{"formula": "yttrium niobate", "sg": "P2/c, monoclinic", "xc": "DFT-PBEsol", "harmonic mean of the directional hole effective masses [mₑ]": 1.718}
{"formula": "Cd2MgZn3O6", "sg": "P1", "xc": "DFT-r2SCAN", "harmonic mean of the directional hole effective masses [mₑ]": 0.603, "CdZn2O3–CdMg2O3 mixing energy (R3 endmembers as reference) [meV per atom]": -0.821}